DFT results

Ti₃SiGe₂ (space group P6₃/mmc), Ti-site Mn (Mn_Ti) (next to 6 Ge), 1-in-18 replacement; HSE06; ΔE_sub: 1.98 eV
dicalcium cuprate (Ca₂CuO₃) (space group Immm), Ca-site Sn (Sn_Ca), 1-in-10 replacement; HSE06; ΔE_sub: 4.94 eV
Mg₆RhAg (space group C2/m), Mg-site Au (Au_Mg) (13-fold site), 1-in-24 replacement; r2SCAN; ΔE_sub: -0.36 eV
Cu₃AlTe₄ (space group P4̄3m), Al-site Sn (Sn_Al), 1-in-4 replacement; LDA (remark: doubtful: it includes the strain energy of another functional's geometry); ΔE_sub: 1.27 eV
cubic calcium metasilicate perovskite, Ca-site Lu (Lu_Ca), 1-in-8 replacement; rMS-RPBEl (remark: doubtful: it includes the strain energy of another functional's geometry); ΔE_sub: 2.65 eV
Mg₉GaSn₂ (space group P4/mmm), Sn-site Al (Al_Sn), 1-in-8 replacement; r2SCAN; ΔE_sub: 0.68 eV
rock-salt PbTe (space group Fm-3m), Mg substituting for Pb, 1 in 16; r2SCAN; ΔE_sub: -0.67 eV
iron trifluoride (FeF₃) (space group I4₁/amd), Fe-site Pb (Pb_Fe), 1-in-8 replacement; r2SCAN (remark: doubtful: two programs disagree under PBEsol); ΔE_sub: 2.20 eV
CrHfAs₂ (space group P3̄m1), Hf-site Ta (Ta_Hf), 1-in-8 replacement; PBEsol; ΔE_sub: 1.14 eV
GaAl₂PSb₂ (space group P3m1), Al-site Mg (Mg_Al) (next to 4 Sb), 1-in-18 replacement; r2SCAN; ΔE_sub: 0.48 eV
Sc₃Ru₂In₃ (space group P6̄2m), In-site Ga (Ga_In), 1-in-9 replacement; r²SCAN+SOC; ΔE_sub: -0.04 eV
Zn₂SbNi₃O₈ (space group R3̄m), Zn-site Au (Au_Zn), 1-in-4 replacement; OFR2 (remark: not the ground state; doubtful: it includes the strain energy of another functional's geometry); ΔE_sub: 4.19 eV